Simulation summary

formula & space group & case & functional & result \\
\hline
MoNbSSe3 & Pmm2, No. 25 & Mo_Nb (q = 0) (next to 6 Se), 24-atom cell & r2SCAN+D3(BJ) & average DOS within approximately ±0.4 eV of the Fermi level 0.420 states/eV per atom \\
SnZr2 & P6_3/mmc, No. 194 & Mo_Zr (11-fold site), 1 in 24 & DFT (r2SCAN) & average DOS within approximately ±0.4 eV of the Fermi level 0.642 states/eV per atom \\
Ir2Sn2Zn & P-3m1, No. 164 & C_i (q = 0), 30-atom cell & DFT (r2SCAN) & average DOS within approximately ±0.4 eV of the Fermi level 0.279 states/eV per atom \\
Ba2PdSn3 & Fmmm, No. 69 & v_Pd (q = 0), 24-atom cell & DFT (r2SCAN) & average DOS within approximately ±0.4 eV of the Fermi level 0.552 states/eV per atom \\
ordered CaIrGe0.5Si0.5 & P4mm, No. 99 & - & hybrid DFT (HSE06) & average DOS within approximately ±0.4 eV of the Fermi level 0.388 states/eV per atom \\
B4Co3Ni & Cm, No. 8 & - & DFT-PBEsol & average DOS within approximately ±0.4 eV of the Fermi level 0.441 states/eV per atom; mixing energy relative to CoB and NiB in the Cmcm structure -4.305 meV/atom \\
SrMg4Zn & Pmma & neutral Sr vacancy, 48-atom cell & hybrid DFT (HSE06) & average DOS within approximately ±0.4 eV of the Fermi level 0.417 states/eV per atom \\
Ba4Ag3Cu & Pmm2 & - & DFT (r2SCAN) & average DOS within approximately ±0.4 eV of the Fermi level 0.734 states/eV per atom \\